| formula | system | theory | remark | result |
|---|---|---|---|---|
| M-phase (P21/c) Hf₀.₅Zr₀.₅O₂ (1̄11) film with 6 layers of metal ions and vacuum on both sides | planes alternating Hf and Zr, unpassivated, 2 In substituting Hf plus 1 O vacancy per 44 Å² surface cell, dopants mid-film | LDA on r²SCAN+rVV10 geometries | not checked against measurements | solution energy per In from bixbyite-type (C-type) In₂O₃, precipitating monoclinic HfO₂ 1.043 eV per In; abs. change in face-to-face E_vac offset (doped vs. undoped) 0.13 eV |
| freestanding 6-cation-layer (100) slab cleaved from bulk C2/m β-Ga₂O₃ | clean 2×1 slab cell, 1 In replacing Ga per 35 Å² cell, dopants one cation layer below the surface, indices w.r.t. the 12.2 × 3.0 × 5.8 Å cell | one-shot HSE06 on r²SCAN+rVV10 orbitals and geometries | not checked against measurements | solution energy (taking up bixbyite In2O3 and giving off β-Ga2O3) 0.218 eV per In |
| free-standing α-Al₂O₃ in the corundum structure (R3̄c, (0001) slab, thickness = 7 cation layers) | 1 substitutional In on Al sites per 78 Å² cell, first cation layer, no adsorbates, 2×2 in-plane supercell, hkl relative to a 4.8 Å × 4.8 Å × 13.0 Å cell | PBEsol on r²SCAN+rVV10 geometries | not checked against measurements | solution energy (taking up bixbyite In2O3 and giving off corundum) 0.677 eV per In; doping-induced change in the vacuum level difference (dopant-side surface minus opposite surface) -0.45 eV |
| freestanding AlN thin film with (0001) orientation and 7 cation layers derived from the wurtzite structure (P63mc) | 2×2 cell, 3 OH⁻ on the positive face and 3 H⁺ on the negative face, 1 In substituting Al per 33 Å² cell, dopants in the outermost cation layer of the negative face | one-shot HSE06 on r²SCAN+rVV10 orbitals and geometries | not checked against measurements | solution energy (taking up wurtzite InN and giving off wurtzite AlN) 0.681 eV per In |
| M-phase (P21/c) ZrO₂ (001) film with 6 layers of metal ions and vacuum on both sides | 2×1 cell, bare, 2 In on Zr sites and 1 O vacancy per 54 Å² cell, dopants in the outermost cation layer | one-shot HSE06 on r²SCAN+rVV10 orbitals and geometries | not checked against measurements | solution energy per In from bixbyite-type (C-type) In₂O₃, precipitating monoclinic ZrO₂ 0.129 eV per In |
| unsupported ultrathin film of rutile-phase TiO₂ (P42/mnm) consisting of 6 cation planes parallel to (110) | (2×1) surface supercell, unpassivated, 2 In_Ti + 1 V_O per 38 Å², dopants in the central layers | PBEsol on r²SCAN+rVV10 geometries | not checked against measurements | solution energy (taking up bixbyite In2O3 and giving off rutile TiO2) 1.259 eV per In; abs. change in face-to-face E_vac offset (doped vs. undoped) 0.22 eV |